an O vacancy with added S near the interface of amorphous SiO2 on amorphous InGaZnO4 (model 2), 1.2 Å into the amorphous InGaZnO4 from interface 1; HISS (remark: one site in one model; shallow levels aren't counted; includes a wider rearrangement of the stack; its depth differs with its charge); stable charge state at the VBM of amorphous InGaZnO4: 2 e; thermodynamically stable charge state for E_F at the a-InGaZnO4 CBM: 0.00 e
N on O's site near the interface of amorphous Al2O3 on amorphous InGaZnO4, 6.5 Å into the amorphous InGaZnO4 from interface 1; DFT-HSE06 (remark: one site in one model; shallow levels aren't counted; includes a wider rearrangement of the stack); stable charge state at the VBM of amorphous InGaZnO4: 4 e; thermodynamically stable charge state for E_F at the a-InGaZnO4 CBM: -1 e